Relaxed structures from a DFT study of P on Sb's site at the Ga core of the 30° Shockley partial in GaSb (F-43m)

They can include metastable forms and reference structures, such as a clean host or a free molecule. Learned potentials proposed many of the starting structures, and made any amorphous part.

The defect in the dipole's cell (Ga288PSb287, charge +2), relaxed in r2SCAN:
576
Lattice="23.1983 -21.2788 1.0439 21.9976 21.2788 -0.9209 0 0 17.3492" pbc="T T T"
Sb 13.516 10.178 -0.384
Ga 16.034 11.071 -0.26
Ga 31.077 11.058 -0.32
Sb 18.604 6.639 -0.196
Sb 26.127 6.626 -0.159
Ga 21.113 7.514 -0.16
Ga 28.617 7.514 -0.209
Sb 21.084 10.168 -0.179
Sb 28.59 10.161 -0.224
Ga 23.59 11.048 -0.171
Sb 16.057 13.745 -0.243
Ga 18.588 14.597 -0.155
Ga 26.091 14.588 -0.168
Sb 23.706 3.084 -0.07
Ga 18.672 3.985 -0.121
Ga 26.193 3.975 -0.091
Sb 23.591 13.704 -0.139
Sb 26.117 17.243 -0.093
Sb 18.655 17.255 -0.07
Ga 21.175 18.156 -0.041
Sb 21.351 -0.449 0.077
Ga 16.465 0.448 0.063
Ga 23.842 0.433 0.06
Sb 14.021 -0.484 0.152
Ga 14.039 -3.146 0.303
Ga 29.056 -3.113 0.293
Sb 31.687 -7.521 0.449
Ga 11.611 -6.828 0.496
Sb 11.629 -4.215 0.505
Sb 34.231 -3.914 0.482
Sb 9.081 -7.588 0.634
Ga 34.205 -6.598 0.557
Ga 6.607 -3.133 0.766
Ga 36.771 -3.038 0.926
Sb 6.644 -0.456 0.922
Ga 4.208 0.479 1.031
Sb 44.545 -0.452 1.146
Ga 42.059 0.457 1.204
Sb 36.896 -0.383 1.303
Sb 4.566 3.118 1.298
Ga 7.123 3.982 1.372
Sb 7.179 6.643 1.478
Ga 37.316 4.05 1.591
Sb 37.361 6.689 1.643
Ga 9.716 7.489 1.695
Sb 12.36 3.041 1.832
Sb 34.831 3.223 1.839
Ga 32.351 7.576 1.807
Sb 32.342 10.211 1.826
Ga 12.254 11.081 1.761
Sb 14.811 6.634 1.865
Sb 29.882 6.644 1.948
Sb 17.306 10.185 1.923
Sb 10.361 -0.676 2.002
Ga 14.867 3.973 1.952
Ga 29.931 3.993 2.033
Sb 22.372 6.628 2.019
Ga 17.326 7.523 1.953
Ga 24.872 7.508 2.011
Sb 24.84 10.161 1.995
Ga 27.337 11.042 1.953
Ga 19.824 11.053 1.985
Sb 19.837 13.712 2.017
Sb 27.329 13.692 1.983
Ga 22.348 14.597 2.038
Sb 19.943 3.094 2.073
Sb 27.456 3.088 2.081
Ga 22.443 3.974 2.087
Sb 22.398 17.254 2.121
Ga 24.906 18.15 2.103
Sb 25.125 -0.458 2.232
Sb 32.508 -0.451 2.2
Ga 20.108 0.446 2.25
Ga 27.608 0.437 2.207
Ga 22.765 -17.266 2.334
Sb 17.619 -0.448 2.292
Ga 12.733 0.434 2.263
Sb 20.255 -18.165 2.363
Sb 22.832 -14.612 2.422
Ga 25.345 -13.729 2.437
Ga 22.832 -6.642 2.443
Sb 22.77 -3.988 2.377
Ga 17.759 -3.101 2.397
Ga 25.27 -3.11 2.388
Ga 17.853 -13.703 2.484
Sb 17.856 -11.056 2.514
Sb 25.367 -11.071 2.472
Ga 20.355 -10.175 2.469
Ga 27.883 -10.196 2.523
Sb 20.331 -7.523 2.455
Sb 27.873 -7.537 2.501
Ga 15.318 -6.657 2.534
Sb 15.277 -4.005 2.481
Sb 30.345 -3.995 2.499
Ga 30.387 -6.657 2.588
Ga 10.336 -3.265 2.611
Ga 32.849 -3.076 2.562
Ga 34.803 0.704 2.647
Sb 32.94 -11.109 2.692
Ga 12.849 -10.21 2.66
Sb 12.837 -7.572 2.691
Sb 35.476 -7.518 2.755
Ga 7.825 -6.716 2.82
Sb 7.84 -4.073 2.881
Ga 38.005 -6.659 2.973
Ga 8.097 0.447 2.99
Sb 38.064 -3.996 3.059
Ga 40.611 -3.131 3.151
Sb 3.034 -0.46 3.197
Ga 0.561 0.457 3.248
Sb 40.868 -0.474 3.368
Ga 38.412 0.416 3.415
Sb 8.429 3.061 3.529
Sb 38.542 3.095 3.704
Ga 36.117 7.563 3.831
Ga 10.998 3.876 3.924
Sb 10.993 6.566 3.896
Ga 33.616 4.184 3.989
Sb 33.594 6.787 3.978
Ga 13.513 7.492 4.009
Sb 13.517 10.171 3.956
Ga 31.089 11.064 4.018
Sb 18.595 6.639 4.143
Ga 28.626 7.526 4.121
Sb 28.596 10.174 4.112
Ga 16.038 11.054 4.086
Sb 16.061 13.72 4.109
Sb 16.153 3.091 4.165
Sb 31.208 3.096 4.174
Ga 18.665 3.981 4.22
Ga 26.199 3.976 4.243
Sb 26.137 6.629 4.178
Ga 21.108 7.513 4.18
Sb 21.082 10.17 4.159
Ga 23.59 11.053 4.167
Sb 23.598 13.711 4.198
Ga 18.584 14.59 4.19
Ga 26.103 14.597 4.169
Sb 26.15 17.255 4.244
Sb 23.713 3.088 4.268
Sb 18.642 17.248 4.275
Ga 21.16 18.149 4.305
Sb 28.811 -0.46 4.421
Sb 21.4 -0.449 4.41
Ga 16.301 0.446 4.431
Ga 23.884 0.439 4.396
Ga 31.272 0.421 4.368
Sb 23.996 -18.162 4.495
Ga 26.521 -17.264 4.517
Ga 21.514 -3.101 4.537
Sb 13.797 -0.476 4.544
Ga 19.026 -17.26 4.551
Sb 19.088 -14.606 4.632
Sb 26.595 -14.608 4.609
Ga 21.59 -13.719 4.599
Sb 21.602 -11.064 4.635
Ga 24.109 -10.183 4.637
Sb 24.089 -7.528 4.622
Ga 19.081 -6.642 4.626
Sb 19.023 -3.99 4.564
Sb 26.541 -4 4.579
Ga 14.013 -3.124 4.644
Ga 29.044 -3.107 4.627
Ga 29.12 -13.732 4.68
Sb 29.155 -11.068 4.705
Ga 16.611 -10.176 4.694
Sb 16.587 -7.529 4.687
Ga 26.598 -6.655 4.654
Sb 14.126 -11.084 4.787
Ga 31.681 -10.192 4.831
Sb 31.696 -7.513 4.778
Ga 11.548 -6.648 4.845
Sb 34.245 -3.891 4.786
Ga 34.214 -6.581 4.879
Sb 11.525 -3.979 4.858
Sb 9.072 -7.57 4.974
Ga 6.664 -3.149 5.1
Ga 36.814 -3.088 5.227
Sb 6.893 -0.48 5.207
Ga 34.902 0.703 5.175
Ga 4.386 0.45 5.332
Sb 44.519 -0.462 5.524
Sb 37.193 -0.462 5.62
Ga 42.058 0.459 5.58
Sb 4.587 3.106 5.626
Ga 7.133 3.973 5.691
Sb 7.188 6.638 5.803
Ga 37.35 4.078 5.888
Sb 37.375 6.709 5.976
Ga 9.721 7.489 6.025
Sb 34.885 3.206 6.06
Ga 12.253 11.087 6.095
Sb 12.322 3.023 6.189
Sb 14.798 6.617 6.21
Ga 32.344 7.597 6.169
Sb 32.341 10.226 6.182
Ga 14.847 3.95 6.298
Ga 29.931 3.996 6.311
Sb 29.88 6.648 6.283
Ga 17.316 7.513 6.298
Ga 24.875 7.507 6.345
Sb 17.302 10.178 6.272
Sb 24.839 10.159 6.331
Ga 19.822 11.049 6.326
Ga 27.336 11.037 6.292
Sb 27.324 13.685 6.327
Sb 19.948 3.095 6.408
Sb 27.457 3.09 6.42
Ga 22.447 3.975 6.423
Sb 22.375 6.628 6.355
Sb 19.838 13.709 6.358
Ga 22.35 14.597 6.376
Ga 24.911 18.157 6.432
Sb 32.767 -0.378 6.454
Sb 22.403 17.255 6.456
Sb 17.651 -0.453 6.566
Sb 25.113 -0.456 6.602
Ga 20.131 0.446 6.551
Ga 27.591 0.44 6.58
Sb 20.256 -18.159 6.7
Ga 22.764 -17.26 6.677
Sb 22.773 -3.986 6.721
Ga 17.761 -3.105 6.722
Ga 25.274 -3.108 6.729
Sb 22.833 -14.605 6.76
Ga 17.867 -13.693 6.814
Ga 25.344 -13.716 6.776
Sb 25.372 -11.059 6.809
Ga 20.361 -10.169 6.81
Sb 20.332 -7.518 6.8
Sb 27.887 -7.521 6.836
Ga 22.834 -6.64 6.786
Sb 15.28 -4.01 6.8
Sb 30.375 -3.967 6.821
Ga 12.57 0.419 6.763
Sb 17.862 -11.047 6.854
Ga 27.889 -10.183 6.862
Ga 15.325 -6.661 6.857
Ga 30.405 -6.635 6.916
Ga 32.882 -3.022 6.861
Sb 32.942 -11.109 7.025
Ga 12.855 -10.22 6.954
Sb 12.843 -7.582 6.954
Sb 35.472 -7.511 7.086
Ga 10.306 -3.26 7.136
Ga 7.82 -6.73 7.172
Ga 38.004 -6.67 7.319
Sb 7.817 -4.09 7.257
Sb 38.059 -4.007 7.404
Ga 40.601 -3.132 7.499
Sb 3.073 -0.45 7.483
Ga 7.931 0.474 7.492
Ga 0.59 0.457 7.568
Sb 10.287 -0.669 7.746
Sb 40.836 -0.47 7.746
Ga 38.396 0.491 7.813
Sb 8.391 3.085 7.883
Sb 38.54 3.142 8.037
Ga 33.619 4.07 8.235
Sb 10.984 6.578 8.238
Ga 36.123 7.579 8.164
Ga 10.976 3.891 8.273
Sb 33.629 6.708 8.292
Ga 13.508 7.499 8.347
Sb 13.515 10.179 8.292
Ga 16.036 11.065 8.432
Ga 31.079 11.056 8.37
Sb 16.171 3.086 8.5
Sb 31.182 3.13 8.494
Sb 18.603 6.64 8.48
Sb 26.13 6.626 8.519
Ga 21.113 7.514 8.515
Ga 28.621 7.512 8.458
Sb 21.084 10.169 8.497
Sb 28.591 10.16 8.451
Ga 23.589 11.048 8.504
Sb 16.058 13.738 8.464
Sb 23.59 13.704 8.537
Ga 18.587 14.596 8.53
Ga 26.09 14.588 8.508
Ga 31.426 0.492 8.597
Sb 23.71 3.085 8.608
Ga 18.671 3.986 8.554
Ga 26.198 3.975 8.578
Sb 26.117 17.243 8.584
Sb 18.651 17.257 8.616
Ga 21.174 18.156 8.645
Sb 28.94 -0.45 8.726
Ga 16.463 0.449 8.738
Sb 24.002 -18.162 8.831
Ga 26.528 -17.267 8.847
Sb 14.019 -0.484 8.826
Sb 21.356 -0.447 8.761
Ga 23.849 0.435 8.751
Ga 19.043 -17.253 8.893
Sb 26.598 -14.61 8.939
Ga 21.595 -13.715 8.939
Sb 19.009 -3.984 8.904
Sb 26.564 -3.985 8.915
Ga 21.503 -3.099 8.875
Sb 19.092 -14.6 8.969
Ga 29.126 -13.742 9.011
Sb 21.61 -11.06 8.973
Sb 29.157 -11.073 9.04
Ga 16.602 -10.176 9.032
Ga 24.117 -10.177 8.976
Sb 16.573 -7.527 9.028
Sb 24.103 -7.52 8.959
Ga 19.068 -6.638 8.966
Ga 26.615 -6.643 8.989
Ga 14.038 -3.146 8.978
Ga 29.077 -3.103 8.955
Sb 14.104 -11.055 9.126
Sb 31.691 -7.515 9.113
Sb 34.218 -3.898 9.113
Ga 31.68 -10.195 9.166
Ga 11.611 -6.828 9.171
Ga 34.208 -6.589 9.217
Sb 11.628 -4.215 9.18
Sb 9.082 -7.59 9.317
Ga 6.607 -3.134 9.443
Ga 36.771 -3.129 9.565
Sb 6.642 -0.456 9.602
Ga 4.206 0.479 9.713
Sb 44.542 -0.454 9.872
Ga 42.053 0.455 9.941
Sb 37.099 -0.474 9.956
Sb 4.566 3.119 9.974
Ga 7.123 3.985 10.047
Sb 7.18 6.646 10.153
Ga 37.384 4.074 10.25
Sb 37.376 6.708 10.313
Ga 34.847 0.717 10.379
Sb 34.867 3.302 10.442
Ga 9.717 7.493 10.37
Ga 12.254 11.089 10.435
Sb 12.36 3.041 10.506
Sb 14.81 6.633 10.54
Ga 32.371 7.545 10.49
Sb 32.351 10.189 10.512
Ga 14.866 3.973 10.626
Sb 29.888 6.647 10.622
Ga 17.326 7.519 10.633
Sb 17.308 10.181 10.609
Ga 27.337 11.04 10.627
Sb 10.362 -0.676 10.673
Sb 19.942 3.093 10.747
Ga 29.93 3.999 10.669
Sb 22.372 6.627 10.694
Ga 24.871 7.509 10.685
Sb 24.84 10.161 10.669
Ga 19.825 11.052 10.663
Sb 19.839 13.71 10.697
Sb 27.331 13.689 10.657
Ga 22.35 14.594 10.717
Sb 27.462 3.086 10.754
Ga 22.442 3.975 10.76
Sb 22.401 17.251 10.801
Ga 24.908 18.149 10.781
Sb 25.165 -0.452 10.914
Sb 32.592 -0.45 10.893
Ga 12.732 0.434 10.937
Ga 20.101 0.445 10.924
Ga 27.665 0.438 10.885
Sb 20.256 -18.163 11.045
Ga 22.769 -17.264 11.017
Sb 17.614 -0.45 10.967
Sb 22.834 -14.609 11.099
Ga 25.348 -13.724 11.113
Sb 25.373 -11.065 11.147
Ga 20.362 -10.169 11.144
Sb 20.336 -7.518 11.13
Ga 22.838 -6.637 11.118
Sb 22.779 -3.983 11.052
Ga 17.757 -3.102 11.072
Ga 25.283 -3.105 11.062
Ga 17.872 -13.695 11.155
Sb 17.862 -11.049 11.188
Ga 27.89 -10.187 11.198
Sb 27.886 -7.525 11.175
Ga 15.318 -6.66 11.207
Sb 15.276 -4.007 11.156
Sb 30.372 -3.979 11.168
Ga 32.898 -3.097 11.243
Ga 12.852 -10.216 11.328
Ga 30.405 -6.646 11.259
Ga 10.336 -3.265 11.285
Sb 32.941 -11.103 11.365
Sb 12.837 -7.577 11.364
Sb 35.474 -7.504 11.425
Ga 7.825 -6.715 11.499
Sb 7.841 -4.073 11.557
Ga 37.993 -6.635 11.674
Ga 8.103 0.449 11.662
Sb 38.037 -3.95 11.772
Ga 40.593 -3.126 11.831
Sb 3.042 -0.462 11.886
Ga 0.572 0.457 11.949
Sb 40.74 -0.459 12.091
Sb 8.432 3.064 12.202
Ga 38.241 0.442 12.301
Sb 38.513 3.114 12.419
Ga 36.128 7.561 12.505
Ga 10.999 3.878 12.598
Sb 10.995 6.569 12.57
Sb 13.516 10.176 12.63
Ga 33.596 4.082 12.66
Sb 33.626 6.714 12.659
Ga 13.514 7.494 12.683
Ga 31.093 11.055 12.695
Sb 16.152 3.089 12.839
Sb 18.596 6.633 12.818
Ga 28.626 7.524 12.795
Sb 21.085 10.167 12.834
Sb 28.597 10.172 12.786
Ga 16.035 11.062 12.765
Ga 23.591 11.05 12.841
Sb 16.057 13.734 12.794
Ga 26.106 14.594 12.843
Sb 23.713 3.087 12.939
Sb 31.169 3.121 12.858
Ga 18.665 3.976 12.894
Ga 26.199 3.977 12.914
Sb 26.136 6.629 12.851
Ga 21.107 7.511 12.854
Sb 23.602 13.707 12.873
Ga 18.583 14.596 12.865
Sb 26.155 17.253 12.918
Sb 18.635 17.255 12.952
Ga 21.157 18.148 12.98
Sb 28.898 -0.461 13.104
Sb 21.4 -0.45 13.078
Ga 16.296 0.444 13.105
Ga 23.885 0.438 13.06
Ga 31.369 0.488 13.068
Sb 24.001 -18.161 13.176
Ga 19.031 -17.276 13.238
Ga 26.525 -17.26 13.194
Sb 19.022 -3.992 13.238
Ga 21.513 -3.102 13.209
Sb 13.793 -0.478 13.218
Sb 19.079 -14.616 13.311
Sb 26.598 -14.603 13.285
Ga 21.585 -13.725 13.276
Sb 21.601 -11.066 13.31
Ga 24.11 -10.183 13.312
Sb 24.095 -7.525 13.296
Ga 26.607 -6.651 13.328
Ga 19.08 -6.644 13.3
Sb 26.556 -3.992 13.253
Ga 14.012 -3.126 13.318
Ga 29.07 -3.116 13.304
Ga 29.124 -13.725 13.355
Sb 29.162 -11.058 13.381
Ga 16.61 -10.181 13.369
Sb 16.585 -7.533 13.361
Sb 14.12 -11.086 13.46
Ga 31.69 -10.178 13.506
Sb 31.71 -7.493 13.455
Ga 11.548 -6.651 13.518
Sb 11.524 -3.981 13.532
Sb 34.276 -3.854 13.482
Sb 9.074 -7.577 13.65
Ga 34.238 -6.564 13.562
Ga 6.667 -3.146 13.774
Ga 36.814 -2.898 13.94
Sb 6.909 -0.48 13.88
Ga 4.408 0.451 14.005
Sb 44.485 -0.462 14.202
P 37.087 -0.438 14.279
Ga 42.007 0.452 14.27
Sb 4.594 3.108 14.3
Ga 7.138 3.977 14.365
Sb 7.191 6.641 14.478
Ga 37.376 4.125 14.605
Ga 35.046 0.62 14.748
Sb 37.367 6.743 14.669
Ga 9.724 7.493 14.699
Sb 34.905 3.231 14.802
Ga 32.359 7.559 14.846
Sb 32.346 10.198 14.849
Ga 12.256 11.089 14.77
Sb 12.323 3.023 14.863
Sb 14.798 6.617 14.883
Sb 17.305 10.173 14.941
Ga 14.848 3.95 14.971
Ga 29.912 4.007 15.027
Sb 22.374 6.626 15.028
Sb 29.878 6.652 14.96
Ga 17.317 7.509 14.97
Ga 24.873 7.507 15.019
Sb 24.839 10.158 15.005
Ga 19.823 11.048 14.997
Ga 27.336 11.035 14.966
Sb 19.841 13.707 15.027
Sb 27.325 13.684 15.001
Ga 22.353 14.594 15.048
Sb 19.948 3.093 15.081
Sb 27.446 3.087 15.093
Ga 22.446 3.974 15.095
Sb 22.407 17.252 15.126
Ga 24.915 18.156 15.103
Sb 17.648 -0.455 15.237
Ga 20.128 0.444 15.219
Ga 27.595 0.436 15.236
Sb 25.115 -0.459 15.257
Sb 32.701 -0.456 15.251
Sb 20.252 -18.17 15.387
Ga 22.763 -17.262 15.354
Sb 22.827 -14.608 15.437
Sb 22.772 -3.987 15.393
Ga 17.759 -3.107 15.395
Ga 25.273 -3.11 15.4
Ga 12.572 0.418 15.439
Ga 17.871 -13.69 15.497
Ga 25.34 -13.719 15.452
Sb 25.369 -11.062 15.484
Sb 17.86 -11.046 15.531
Ga 20.36 -10.17 15.485
Ga 27.887 -10.188 15.537
Sb 20.331 -7.519 15.473
Sb 27.884 -7.526 15.512
Ga 15.323 -6.664 15.532
Ga 22.833 -6.641 15.459
Sb 15.278 -4.012 15.474
Sb 30.365 -3.984 15.512
Ga 12.852 -10.223 15.63
Sb 12.841 -7.584 15.627
Ga 30.404 -6.65 15.599
Ga 32.892 -3.115 15.593
Sb 32.944 -11.103 15.701
Sb 35.471 -7.505 15.769
Ga 7.82 -6.727 15.842
Ga 10.308 -3.26 15.811
Sb 7.818 -4.088 15.93
Ga 37.985 -6.614 15.979
Sb 38.034 -3.928 16.09
Sb 3.086 -0.452 16.142
Ga 40.591 -3.121 16.174
Ga 0.607 0.457 16.217
Ga 7.938 0.476 16.166
Sb 10.291 -0.669 16.424
Sb 40.699 -0.455 16.4
Ga 38.178 0.43 16.403
Sb 8.394 3.087 16.558
Sb 38.503 3.097 16.724
Ga 10.978 3.892 16.947
Sb 10.985 6.578 16.911
Ga 36.107 7.588 16.863
Ga 33.612 4.038 17.022
Sb 33.623 6.685 16.985
Ga 13.509 7.498 17.02
Sb 16.171 3.086 17.175
Sb 31.162 3.123 17.188
Sb 28.877 -0.462 17.401
Ga 31.341 0.486 17.358
Sb 24.008 -18.164 17.502
Ga 26.532 -17.267 17.518
Ga 21.501 -3.1 17.547
Ga 19.014 -17.277 17.569
Sb 26.599 -14.611 17.612
Ga 21.581 -13.727 17.615
Sb 21.602 -11.07 17.648
Sb 24.095 -7.529 17.633
Ga 19.066 -6.639 17.64
Sb 19.007 -3.986 17.577
Sb 26.548 -3.995 17.59
Sb 19.075 -14.618 17.651
Ga 29.126 -13.744 17.685
Sb 29.155 -11.077 17.716
Ga 16.598 -10.178 17.71
Ga 24.109 -10.186 17.651
Sb 16.57 -7.528 17.702
Ga 26.605 -6.653 17.665
Sb 14.096 -11.049 17.806
Ga 31.679 -10.199 17.844
